a free-standing (001) film of 6 cation layers cut from tetragonal (P42/nmc) HfO2, indexed on a 3.6 × 3.6 × 5.2 Å cell, with 2 HF taken up on each face per 25 Å² cell / LDA on r2SCAN+rVV10 geometries (remark: not checked against measurements) / parent-crystal ΔE vs. bulk monoclinic (P21/c) 114.6 meV per cation
a free-standing (111) film of 5 cation layers cut from polar orthorhombic (Pca21) ZrO2, polar axis c, 1×2 cell, with 1 × (F⁻ added on the positive face and O replaced by F on the negative face) per 92 Å² cell / one-shot HSE06 on r2SCAN+rVV10 orbitals and geometries (remark: not checked against measurements) / parent-crystal ΔE vs. bulk monoclinic (P21/c) 62.4 meV per cation / ionisation energy change ΔIE from the bare film (bulk band-edge reference, two-face average) -0.03 eV